Computed values

Compound	Space group	System	Functional	Result
LaYCrO6	P-1	-	r²SCAN	volume 13.3 Å³/atom
Rb2(NH2)Cl	Cmcm	-	r2SCAN+rVV10	computed least direct gap 3.25 eV
NiMo3Te4	P1	-	r2SCAN+rVV10	volume 22.8 Å³/atom
Fe11Ti4O20	C2/c	transition: Curie	r2SCAN+U fit to orders, Monte Carlo	Curie temperature by the fit to orders 186 K
Cu2CrV3S8	R-3m	-	r2SCAN+rVV10	formation energy -0.99 eV/atom
Ni2O(SeO4)	I41/amd	-	r2SCAN+U	formation energy -0.96 eV/atom
Be7B2C3	P63mc	-	r2SCANh	computed band gap 0.37 eV
Co2AlSi2	P-3m1	(01-11) surface, no spin	r²SCAN	surface energy 1.82 J/m2
Bi6Po2Te4Se3	P-3m1	-	r2SCAN+D4	shear modulus 18 GPa; Young's modulus 44 GPa
V2Mn2C3	Cmcm	-	r²SCAN	density 6.18 g/cm³; cohesive energy 5.76 eV/atom; states at Fermi level 0.513 per eV per atom
NaSc(CO3)2	R-3	-	r²SCAN	volume 11.0 Å³/atom
Zr4V3CrAs4	Pmmm	-	r²SCAN	largest atomic moment 2.70 μB; magnetisation 0.06 T; size of the spin polarisation at Fermi level 3 %